DFT results

Within DFT (LDA), NbAu2Ag [P4/mmm] is found to have a cell volume per atom of 16.5 Å³ per atom.
Within r2SCAN+rVV10, MnIr2 [Cmmm] (+1.2% uniaxial strain along [010]) is found to have a cell volume per atom of 13.8 Å³ per atom.